Relaxed structures from a DFT study of Sn on Zn's site near the interface of amorphous Al2O3 on amorphous InGaZn4O7

They can include metastable forms and reference structures, such as a clean host or a free molecule. Learned potentials proposed many of the starting structures, and made any amorphous part.

A periodic cell (Al52Ga11In11O155SnZn43), relaxed in HSE06:
273
Lattice="11 0 0 0 11 0 0 0 25.5228" pbc="T T T"
Al 3.571 1.325 0.006
Zn 3.561 4.379 0.056
O 5.516 3.912 0.175
O 8.553 7.747 0.17
Al 10.701 4.586 0.357
Zn 2.221 6.978 0.387
Zn 10.504 7.863 0.444
Zn 5.093 8.626 0.367
Ga 6.598 0.498 0.502
O 7.014 9.738 0.562
In 7.565 5.814 0.675
O 3.201 8.841 0.766
O 2.988 5.608 1.431
O 6.01 7.202 1.427
Zn 8.536 2.312 1.485
O 3.895 1.855 1.664
O 10.295 1.649 1.997
O 6.793 1.377 2.103
O 7.714 4.027 2.087
O 10.851 4.523 2.143
O 0.862 7.606 2.092
In 7.742 8.464 2.112
In 5.664 3.214 2.272
Zn 4.449 6.536 2.384
Zn 1.364 5.71 2.597
O 8.68 6.617 2.565
Zn 2.341 8.931 2.608
Zn 10.685 10.967 2.854
Ga 3.013 0.982 3.047
O 9.52 9.391 2.961
O 1.646 10.708 3.014
Zn 0.315 2.828 3.186
O 4.839 4.891 3.325
Zn 10.47 7.716 3.533
In 8.933 4.845 3.65
O 3.772 7.933 3.613
O 6.932 9.588 3.631
O 4.367 0.033 3.837
O 2.162 2.472 3.816
Zn 6.276 0.651 3.857
O 5.505 2.555 4.373
Zn 5.261 8.958 4.439
O 1.947 5.482 4.469
Ga 8.613 10.017 4.604
O 10.194 3.435 4.734
In 3.42 3.87 4.67
O 10.252 0.153 4.842
Zn 5.741 5.729 4.842
O 0.904 8.388 4.862
O 9.943 6.332 5.048
Zn 2.594 7.335 5.081
O 7.638 0.438 5.347
O 7.563 5.029 5.287
Zn 0.979 10.32 5.264
O 6.329 7.381 5.564
Zn 4.244 0.502 5.719
In 0.374 4.855 5.762
O 8.892 8.645 5.8
Zn 9.405 1.561 5.946
Ga 8.104 6.873 5.915
O 4.635 4.654 6.104
O 2.398 0.247 6.217
In 6.432 3.233 6.19
O 5.056 9.759 6.199
In 10.718 7.944 6.594
O 1.807 3.607 6.69
O 3.236 7.74 6.853
Zn 6.608 10.819 6.909
O 5.356 1.473 7.027
Zn 1.508 1.685 7.041
O 8.17 2.461 7.153
Zn 5.316 8.146 7.232
O 0.551 6.182 7.438
Zn 2.778 9.605 7.445
O 0.73 9.489 7.463
O 10.696 1.489 7.616
O 8.719 6.915 7.738
Zn 4.684 5.135 7.987
O 6.251 4.056 8.204
Zn 2.32 6.803 8.245
O 6.749 9.663 8.448
Ga 1.972 3.849 8.546
O 5.599 6.775 8.544
Zn 4.229 1.194 8.586
Zn 9.695 2.871 8.559
Zn 0.037 10.838 8.65
Zn 6.987 2.377 8.811
Zn 7.31 5.64 8.841
O 2.555 2.134 8.912
O 3.83 10.312 8.932
Zn 10.248 5.733 8.975
O 3.116 5.137 9.132
In 8.309 8.528 9.132
O 0.399 4.027 9.439
O 8.789 4.477 9.356
O 9.502 10.127 9.698
O 5.68 1.412 9.941
O 2.36 7.745 9.87
O 8.556 2.049 10.087
Zn 5.696 10.253 10.098
O 10.463 7.126 10.294
O 1.168 10.966 10.261
O 7.54 7.105 10.42
Zn 5.53 7.287 10.408
In 2.846 9.618 10.697
Ga 8.567 0.375 10.824
In 2.14 1.692 10.987
Ga 8.424 3.683 11.119
Ga 1.101 7.264 11.084
Zn 3.476 5.107 11.24
O 4.761 8.852 11.249
Ga 5.403 2.474 11.404
O 6.606 3.892 11.372
Zn 0.407 4.406 11.402
Zn 10.781 9.963 11.402
O 7.179 10.388 11.371
O 3.704 3.184 11.516
Zn 8.987 6.963 11.734
O 3.477 0.32 11.826
O 9.598 4.935 11.858
O 4.949 6.147 11.952
O 1.715 5.771 12.069
O 1.203 8.817 12.057
O 9.794 0.426 12.172
O 0.728 2.658 12.164
O 9.412 8.655 12.662
Zn 6.471 5.301 12.789
O 8.464 2.635 12.903
Zn 4.732 7.856 12.983
Zn 7.75 9.586 13.028
O 5.627 1.631 13.142
Ga 10.19 1.97 13.126
Al 4.111 0.538 13.425
O 8 6.241 13.622
Zn 0.028 8.581 13.704
Zn 9.668 5.291 13.809
O 3.014 7.538 13.895
Al 2.018 6.074 14.043
Ga 7.116 2.416 14.123
Zn 4.309 3.252 14.082
O 6.342 8.332 14.104
Zn 1.563 2.698 14.153
O 2.732 4.433 14.244
O 3.181 1.664 14.294
O 6.186 4.062 14.345
O 0.237 6.675 14.253
O 4.226 9.992 14.344
O 0.187 1.256 14.436
O 10.553 3.749 14.401
O 7.216 10.638 14.617
O 1.242 9.636 14.85
Al 7.562 7.319 14.978
Al 2.858 8.927 14.955
Al 5.791 9.763 15.252
Al 0.369 0.006 15.568
O 7.798 1.882 15.777
O 9.021 7.836 15.858
Al 8.126 0.175 15.991
O 4.348 5.682 16.019
O 1.84 6.008 16.009
O 9.717 10.425 15.971
Al 10.77 3.781 16.116
Al 5.897 4.771 16.059
Al 0.21 6.706 16.073
O 4.593 3.237 16.167
Al 2.972 4.427 16.155
O 6.807 6.371 16.229
O 1.5 3.257 16.27
O 5.332 0.161 16.558
O 10.112 5.426 16.598
O 3.181 8.42 16.599
O 6.342 8.891 16.696
O 7.399 4.155 16.977
Al 9.73 8.964 16.972
O 0.913 0.538 17.071
Al 4.843 1.776 17.118
O 0.331 8.191 17.074
O 9.852 2.882 17.246
Al 3.499 6.483 17.405
Al 1.625 1.998 17.536
Al 7.967 2.538 17.523
Al 8.552 5.362 17.541
O 7.734 10.988 17.732
Al 6.416 7.448 17.787
Al 1.923 8.652 17.835
O 3.289 1.525 17.948
O 3.075 4.715 17.941
Al 6.076 10.232 17.971
O 6.175 2.327 18.21
O 5.012 6.566 18.438
O 7.771 6.583 18.564
O 2.403 7.186 18.619
O 9.492 9.427 18.674
O 1.097 2.93 18.932
O 2.211 10.031 18.853
O 8.797 1.886 19.078
Al 10.201 3.069 19.096
O 9.168 4.568 19.096
O 6.007 8.814 19.076
Al 8.935 0.127 19.234
O 5.083 0.115 19.324
Al 3.323 0.337 19.261
Al 2.52 4.17 19.494
Al 5.745 3.079 19.726
O 6.453 4.674 20.049
O 3.95 3.078 20.111
O 1.141 5.276 20.072
Al 8.175 5.615 20.145
Al 5.197 5.917 20.068
Al 10.008 8.497 20.065
O 0.734 8.403 20.166
O 10.669 0.241 20.27
Al 2.032 6.941 20.326
Al 1.177 10.14 20.429
O 9.32 6.995 20.453
O 3.581 5.548 20.624
Al 5.067 8.618 20.559
O 7.768 10.802 20.567
Al 6.108 0.321 20.846
O 2.435 0.416 20.802
O 10.529 3.018 20.935
O 3.341 8.299 20.955
O 5.918 2.043 21.149
O 5.883 7.134 21.176
Al 0.575 4.341 21.423
Al 10.73 1.422 21.654
O 9.533 9.178 21.65
O 5.325 9.958 21.653
Al 4.271 2.607 21.851
O 2.194 3.74 22.037
O 8.387 5.531 22.018
O 1.857 6.615 22.123
Al 9.03 7.269 22.178
Al 8.412 10.475 22.236
O 0.947 10.075 22.375
O 9.231 1.129 22.542
Al 3.305 5.31 22.49
Al 2.359 0.297 22.597
Al 3.017 8.025 22.722
O 3.97 1.116 22.759
O 4.732 4.062 22.806
O 6.846 0.295 23.011
O 1.044 1.616 22.951
O 10.797 4.784 22.965
O 7.649 7.93 22.999
O 4.247 6.789 23.134
Al 6.001 7.195 23.072
O 10.452 7.446 23.238
Al 10.62 9.246 23.334
O 7.555 3.381 23.397
Al 8.959 4.582 23.353
O 3.287 9.791 23.435
Al 5.076 10.533 23.376
Al 7.87 1.659 23.551
Al 0.848 6.334 23.646
Al 1.679 3.303 23.781
O 8.989 9.924 23.895
Al 6.042 4.214 24.008
O 2.3 5.087 24.071
O 5.769 8.839 24.087
O 6.566 5.868 24.207
O 1.989 7.819 24.197
Al 7.702 8.88 24.551
O 3.068 2.739 24.71
O 0.329 9.428 25.043
Al 2.154 9.517 24.95
O 5.011 0.374 25.077
O 0.466 3.193 25.132
O 9.087 4.727 25.137
Sn 0.035 1.038 25.247
O 2.147 0.294 25.325
O 7.945 1.51 25.283
O 0.357 6.144 25.41

A periodic cell (Al104Ga22In22O310SnZn87, charge +2), relaxed in HSE06:
546
Lattice="11 11 0 -11 11 0 0 0 25.5228" pbc="T T T"
Zn 3.663 4.484 0.039
Al 3.64 12.36 0.013
Zn 3.559 15.433 0.041
O -8.697 11.418 0.088
Al -7.26 12.453 0.07
O -5.372 15.017 0.128
O -2.566 18.613 0.136
O -2.432 7.752 0.161
Zn 0.545 12.275 0.194
O 5.53 14.917 0.172
Al -0.312 4.579 0.315
Al -0.331 15.487 0.311
Zn 2.218 7.015 0.383
Zn -0.483 7.915 0.432
Zn -5.892 8.628 0.383
Zn 5.091 8.608 0.357
Zn 2.134 18.043 0.411
Ga -4.29 11.51 0.519
Ga 6.673 11.463 0.478
In -3.635 16.685 0.53
O -3.97 9.738 0.576
O 7.022 9.693 0.551
In -3.434 5.817 0.659
O 3.211 8.839 0.759
O -7.782 8.877 0.783
Zn -0.811 18.285 0.938
O 3.01 5.642 1.411
O 6.011 7.143 1.436
O -4.987 7.205 1.419
Zn -2.353 13.321 1.44
Zn 8.606 13.295 1.369
O 2.98 16.663 1.406
O -0.493 1.429 1.532
O -6.936 12.939 1.724
O 3.984 12.857 1.676
O -0.56 12.543 1.835
O -3.202 3.942 2.057
O -0.071 4.412 2.064
O 0.874 7.589 2.085
In -3.235 8.436 2.108
In 7.728 8.411 2.094
O 6.898 12.342 2.071
O -4.071 12.391 2.122
O -3.22 15.062 2.068
O -0.126 15.443 2.1
O 0.866 18.575 2.111
In -5.232 14.214 2.342
In 5.723 14.185 2.254
Zn 4.441 6.53 2.425
Zn 4.459 17.522 2.376
O -2.362 6.54 2.51
O -2.023 17.705 2.549
Zn 1.374 5.695 2.566
Zn 2.374 8.918 2.616
Zn 1.384 16.661 2.602
Zn -8.613 8.909 2.656
Zn -0.243 10.88 2.824
Zn 10.8 10.882 2.783
O -1.446 9.342 2.933
O -9.269 10.71 2.914
O 1.703 10.7 2.943
O -1.473 20.422 2.86
Ga -7.903 11.968 3.023
Ga 3.069 11.956 3.028
Zn 0.403 2.804 3.123
Zn 0.354 13.757 3.171
O 4.865 4.877 3.332
O 4.875 15.87 3.296
In -2.076 4.813 3.646
Zn -0.479 7.709 3.569
O -7.201 7.909 3.629
O 3.786 7.926 3.63
O -4.033 9.576 3.621
O 6.941 9.55 3.598
In -1.98 15.86 3.63
Zn -0.52 18.779 3.662
O 2.211 2.448 3.764
O -6.568 11.026 3.829
O 4.415 11.019 3.838
Zn 6.311 11.648 3.837
O 2.206 13.446 3.784
Zn -4.661 11.638 3.866
O 5.586 13.542 4.343
O 1.964 5.458 4.433
Zn -5.695 8.93 4.448
O -5.409 13.539 4.386
Zn 5.281 8.95 4.452
Ga 8.635 10.015 4.513
O 1.976 16.449 4.462
O -0.769 3.37 4.622
Ga -2.355 9.996 4.58
In 3.453 14.849 4.643
In 3.431 3.861 4.672
O 10.289 11.187 4.725
O -0.77 14.373 4.682
Zn -5.248 5.713 4.831
O -0.724 11.142 4.787
O 0.917 8.366 4.887
Zn -5.247 16.726 4.865
O 0.931 19.381 4.893
O -1.019 6.265 4.989
Zn 2.602 7.322 5.094
O -0.99 17.235 5.09
Zn 2.612 18.308 5.096
O -3.401 16.052 5.225
O -3.416 5.022 5.286
O 7.68 11.397 5.328
Zn -10.095 10.298 5.405
Zn 0.931 10.286 5.386
O -3.314 11.403 5.365
O -4.663 7.364 5.56
O 6.354 7.379 5.579
O -1.996 19.564 5.582
In 0.391 4.814 5.723
O -2.058 8.584 5.717
Zn -6.733 11.47 5.72
Zn 4.256 11.474 5.722
In 0.415 15.791 5.771
Ga -2.892 6.857 5.907
Zn -1.57 12.546 5.931
Zn 9.424 12.535 5.919
Ga -2.867 17.864 5.895
O -6.346 15.634 6.101
O 4.658 15.627 6.085
O -5.911 9.742 6.196
O 5.082 9.746 6.203
O -8.581 11.226 6.211
O 2.417 11.219 6.225
In -4.532 14.22 6.196
In 6.455 14.214 6.184
In -0.282 7.892 6.627
O 1.83 3.587 6.656
O 1.846 14.574 6.693
In -0.276 18.873 6.652
O 3.257 7.73 6.856
Zn -4.366 10.804 6.921
Zn 6.635 10.811 6.902
O 3.252 18.738 6.861
O -5.618 12.456 7.02
O 5.379 12.457 7.011
Zn 1.55 1.665 7.06
Zn 1.549 12.658 7.075
O 8.197 13.441 7.129
O -2.795 13.462 7.144
Zn -5.655 8.145 7.254
Zn 5.361 8.151 7.258
O 0.574 6.131 7.418
O 0.714 9.492 7.429
Zn -8.2 9.593 7.449
O 0.7 20.51 7.414
Zn 2.804 9.585 7.457
O 0.602 17.13 7.463
O -0.285 1.473 7.574
O -0.284 12.472 7.592
O -2.228 6.933 7.712
O -2.198 18.005 7.698
Zn 4.704 5.118 7.99
Zn 4.702 16.109 7.976
Zn 2.341 6.784 8.239
O -4.721 15.049 8.192
O 6.272 15.037 8.188
Zn 2.364 17.78 8.256
O -4.234 9.623 8.444
O 6.773 9.634 8.429
Zn -1.286 2.854 8.544
Ga 1.982 3.846 8.524
O -5.386 6.75 8.541
O 5.627 6.755 8.546
Zn -6.746 12.189 8.584
Zn 4.256 12.187 8.583
Zn -1.275 13.859 8.556
Ga 1.994 14.838 8.552
Zn 0.043 10.833 8.654
Zn 0.048 21.846 8.656
Zn -3.985 13.374 8.812
Zn 7.01 13.369 8.809
Zn -3.686 5.624 8.858
O -7.153 10.308 8.929
O 3.854 10.304 8.934
O -8.426 13.133 8.894
O 2.579 13.12 8.911
Zn -3.68 16.631 8.876
Zn -0.738 5.71 8.974
Zn -0.709 16.71 9
O 3.128 5.128 9.118
O 3.144 16.122 9.133
In -2.658 8.517 9.161
In 8.338 8.537 9.18
O -2.201 4.465 9.336
O -2.188 15.482 9.336
O 0.409 4.002 9.421
O 0.42 14.992 9.448
O -1.487 10.135 9.701
O 9.527 10.142 9.702
O 2.34 7.763 9.841
O -5.296 12.407 9.935
O 5.702 12.404 9.938
O 2.35 18.765 9.852
Zn -5.285 10.24 10.097
Zn 5.707 10.242 10.087
O 8.575 13.046 10.075
O -2.42 13.051 10.081
O -0.547 7.134 10.264
O -9.813 10.975 10.252
O 1.181 10.965 10.252
O -0.535 18.138 10.283
O -3.451 7.084 10.414
Zn -5.463 7.275 10.407
Zn 5.54 7.279 10.409
O -3.445 18.085 10.418
In -8.136 9.621 10.702
In 2.857 9.616 10.701
Ga -2.421 11.381 10.834
Ga 8.581 11.381 10.831
In -8.843 12.698 10.984
In 2.149 12.69 10.99
Ga -2.569 3.678 11.112
Ga 1.092 7.272 11.064
Ga -2.558 14.68 11.117
Ga 1.105 18.275 11.079
Zn 3.477 5.105 11.247
O -6.226 8.844 11.245
O 4.769 8.844 11.243
O 7.206 10.353 11.34
O -4.379 14.897 11.348
Zn 3.485 16.101 11.254
Zn 0.418 4.398 11.393
Zn -0.204 9.981 11.412
O -3.805 10.381 11.368
Ga -5.58 13.472 11.398
Ga 5.411 13.473 11.398
O 6.612 14.896 11.353
Zn 0.43 15.398 11.417
Zn -0.196 20.99 11.417
O -7.282 14.183 11.502
O 3.71 14.179 11.507
Zn -2.01 6.958 11.739
Zn -2.001 17.959 11.744
O -1.392 4.933 11.841
O -7.509 11.322 11.825
O 3.48 11.315 11.83
O -1.384 15.934 11.847
O 4.954 6.144 11.949
O 1.713 5.778 12.044
O -6.044 6.147 11.954
O 1.205 8.815 12.051
O 1.722 16.779 12.058
O 1.215 19.826 12.055
O 0.74 2.658 12.165
O -1.195 11.435 12.18
O 9.8 11.438 12.183
O 0.744 13.654 12.177
O -1.585 8.654 12.655
O -1.58 19.659 12.656
Zn -4.526 5.294 12.787
Zn -4.52 16.299 12.777
O -2.543 2.633 12.885
O -2.533 13.637 12.893
Zn -6.261 7.854 12.989
Zn 4.736 7.853 12.984
Zn -3.245 9.586 13.036
Zn 7.758 9.588 13.026
Ga -0.809 1.988 13.14
O -5.36 12.632 13.133
O 5.634 12.63 13.131
Ga -0.803 12.981 13.141
Al -6.873 11.536 13.426
Al 4.119 11.541 13.427
O -2.997 6.237 13.616
O -2.992 17.242 13.609
Zn 0.028 8.584 13.702
Zn 0.034 19.582 13.701
Zn -1.332 5.284 13.795
Zn -1.326 16.288 13.803
O 3.01 7.542 13.883
O 3.017 18.54 13.895
Al 2.009 6.08 14.033
Al 2.017 17.08 14.046
Zn 1.575 2.684 14.15
O -4.653 8.323 14.118
O 6.351 8.335 14.098
Ga -3.88 13.424 14.117
Ga 7.114 13.421 14.115
Zn -6.689 14.262 14.068
Zn 4.311 14.261 14.094
O 2.721 4.435 14.226
O 0.224 6.666 14.234
Zn 1.575 13.69 14.168
O 2.732 15.439 14.247
O 0.233 17.672 14.241
O -6.768 9.988 14.346
O 4.229 9.989 14.342
O -7.8 12.666 14.295
O 3.198 12.668 14.304
O -4.811 15.07 14.333
O 6.184 15.066 14.349
O 0.199 1.25 14.435
O -0.485 3.724 14.394
O 0.198 12.253 14.442
O -0.462 14.736 14.401
O -3.784 10.633 14.623
O 7.215 10.651 14.604
Al 2.857 8.926 14.95
O 1.24 9.633 14.859
O 1.242 20.63 14.857
Al -3.428 7.308 14.98
Al -8.139 8.925 14.96
Al -3.427 18.32 14.966
Al 5.796 9.768 15.241
Al -5.206 9.755 15.261
Al -10.632 11.001 15.57
Al 0.368 11.008 15.58
O -1.958 7.824 15.849
O -3.206 12.889 15.774
O 7.792 12.894 15.771
O -1.959 18.827 15.844
O 4.34 5.694 15.993
O 1.826 6.021 15.99
O -1.287 10.427 15.977
O 9.71 10.427 15.968
Al -2.877 11.182 15.994
Al 8.125 11.188 15.98
Al -5.11 15.781 16.046
O 4.35 16.699 16.029
O 1.828 17.019 16.004
Al -0.256 3.769 16.109
Al 2.961 4.439 16.131
Al 0.181 6.709 16.058
Al -0.24 14.784 16.117
Al 5.893 15.774 16.07
Al 0.193 17.715 16.064
O -4.172 6.367 16.246
O -6.409 14.252 16.151
O 4.587 14.256 16.178
Al 2.962 15.45 16.16
O -4.192 17.381 16.221
O 1.482 3.265 16.253
O 1.493 14.271 16.274
O -0.902 5.414 16.591
O -7.821 8.416 16.607
O 3.178 8.407 16.595
O -5.673 11.161 16.559
O 5.321 11.173 16.555
O -0.898 16.428 16.59
O -4.651 8.893 16.716
O 6.37 8.912 16.688
O -3.613 4.151 17
Al -1.275 8.964 16.973
O -3.611 15.164 16.974
Al -1.272 19.964 16.965
O 0.322 8.186 17.073
O -10.098 11.534 17.077
O 0.902 11.554 17.082
Al -6.159 12.787 17.093
Al 4.831 12.79 17.12
O 0.328 19.192 17.082
O -1.161 2.867 17.252
O -1.156 13.889 17.253
Al 3.484 6.505 17.372
Al 3.511 17.501 17.419
Al 1.607 2.006 17.514
Al -2.463 5.369 17.541
Al 1.611 13.017 17.544
Al -3.043 13.547 17.521
Al 7.948 13.527 17.532
Al -2.461 16.377 17.53
O -3.275 11.005 17.736
O 7.723 11.034 17.729
Al -4.587 7.453 17.809
Al 6.406 7.462 17.773
Al 1.91 8.645 17.826
Al 1.919 19.649 17.846
O 3.059 4.733 17.912
O -7.721 12.551 17.919
O 3.06 15.741 17.947
Al -4.932 10.239 17.977
Al 6.07 10.251 17.958
O 3.278 12.547 17.957
O -4.841 13.342 18.201
O 6.156 13.339 18.226
O 4.998 6.575 18.41
O -5.979 6.556 18.458
O -3.223 6.597 18.579
O 2.395 7.183 18.617
O -3.239 17.602 18.558
O -1.523 9.434 18.673
O 2.436 18.206 18.651
O -1.54 20.439 18.66
O -8.761 10.043 18.847
O 2.207 10.025 18.836
O 1.08 2.943 18.915
O 1.084 13.961 18.939
Al -0.811 3.069 19.094
O -1.827 4.576 19.11
O -5.037 8.827 19.099
O 5.972 8.829 19.057
O -2.218 12.902 19.087
O 8.782 12.9 19.108
Al -0.818 14.087 19.102
O -1.843 15.59 19.096
Al -2.069 11.141 19.231
Al 8.913 11.136 19.227
Al 3.315 11.331 19.239
Al -7.678 11.375 19.23
O -5.927 11.14 19.317
O 5.074 11.125 19.317
Al 2.483 4.179 19.442
Al 2.49 15.196 19.489
Al -5.281 14.107 19.704
Al 5.731 14.116 19.729
Al 5.169 5.941 20.041
O -4.573 15.699 20.047
Al -1.001 19.518 20.046
O -4.558 4.708 20.082
O 1.133 5.269 20.088
Al -5.824 5.946 20.105
Al -1.005 8.511 20.066
O -7.087 14.114 20.077
O 3.938 14.148 20.124
O 1.135 16.311 20.101
Al -2.837 16.642 20.134
O 0.722 19.411 20.101
Al -2.821 5.63 20.151
O 0.72 8.403 20.153
O 10.672 11.238 20.245
Al 2.01 6.958 20.321
O -0.323 11.248 20.266
Al -9.809 10.14 20.38
Al 1.181 10.136 20.421
Al 2.028 17.971 20.354
O -1.684 7.008 20.473
Al 5.02 8.658 20.535
O -1.696 18.027 20.457
O 3.558 5.579 20.629
Al -5.984 8.665 20.589
O -3.247 10.818 20.561
O 7.752 10.804 20.571
O 3.553 16.626 20.681
Al 6.09 11.344 20.835
Al -4.901 11.355 20.829
O 2.452 11.409 20.785
O -8.589 11.5 20.765
O -0.483 14.037 20.947
O -0.449 2.986 20.964
O 3.296 8.341 20.959
O -7.716 8.38 21.017
O 5.831 7.169 21.147
O -5.136 13.07 21.133
O 5.893 13.067 21.149
O -5.187 7.179 21.227
Al 0.567 4.335 21.432
Al 0.56 15.36 21.432
Al -0.285 1.376 21.64
O 5.297 9.984 21.65
O -1.439 20.215 21.643
O -1.481 9.192 21.651
O -5.717 10.026 21.667
Al -0.25 12.431 21.654
Al -6.79 13.631 21.807
Al 4.251 13.649 21.855
O -2.622 5.552 22.028
O -2.627 16.556 22.008
O 2.168 3.681 22.061
O 1.828 6.633 22.128
O 2.177 14.781 22.062
Al -1.988 7.311 22.192
Al 8.37 10.436 22.245
Al -2.588 10.496 22.224
O 1.803 17.692 22.183
Al -1.978 18.291 22.179
O -9.989 10.031 22.267
O 0.964 10.056 22.363
Al 3.295 5.372 22.474
Al -8.598 11.261 22.53
O -1.749 12.127 22.525
Al 3.261 16.365 22.536
Al 2.353 11.32 22.573
O 9.254 12.09 22.566
Al 2.963 8.087 22.726
Al -8.087 8.097 22.779
O -7.069 12.175 22.783
O 3.956 12.159 22.777
O -6.322 15.078 22.779
O 4.7 15.105 22.828
O 7.615 7.997 22.922
O 1.08 12.616 22.904
O -0.204 4.796 22.977
Al 5.959 7.254 23.007
O -3.383 7.947 23.012
O -4.143 11.333 23.009
O 6.84 11.302 22.999
O -0.234 15.832 22.961
O 1.019 1.495 23.135
O 4.203 6.848 23.133
Al -5.054 7.245 23.101
O -6.837 6.878 23.227
Al -2.052 4.586 23.336
O -0.574 7.495 23.274
O -3.444 14.369 23.346
Al -2.048 15.577 23.314
O -0.591 18.511 23.289
Al -0.372 20.312 23.281
Al -0.38 9.312 23.366
Al -5.879 10.594 23.397
Al 5.067 10.56 23.373
O 7.544 14.379 23.397
O 3.272 9.84 23.47
O -7.725 9.882 23.515
Al 7.872 12.658 23.518
Al 0.817 6.382 23.642
Al -3.073 12.66 23.553
Al 0.766 17.358 23.674
Al 1.738 3.375 23.794
Al 1.654 14.248 23.768
O 8.979 9.9 23.909
O -2.027 9.954 23.895
Al -4.952 15.22 23.881
Al 6.032 15.235 24.002
O 2.302 5.117 24.07
O 5.756 8.849 24.081
O -5.244 8.901 24.101
O 2.243 16.12 24.1
O -4.47 16.884 24.063
O -4.466 5.893 24.209
O 1.931 7.871 24.205
O 1.797 19.004 24.275
Al 7.697 8.841 24.535
Al -3.287 8.896 24.553
O -7.939 13.811 24.81
O 3.033 13.768 24.766
O 0.392 21.093 24.852
O 0.404 3.109 25.049
Al -8.784 9.649 25.02
Al 2.132 9.579 24.985
O -1.921 4.699 25.12
O 0.308 9.546 25.082
O 5.072 11.414 25.066
O -5.888 11.479 25.079
O 0.381 14.097 25.063
O -1.954 15.696 25.108
Sn 0.429 1.081 25.235
O 8.072 12.43 25.233
O -2.948 12.512 25.278
O 0.349 6.135 25.405
O 2.199 11.33 25.442
O 0.304 17.08 25.435
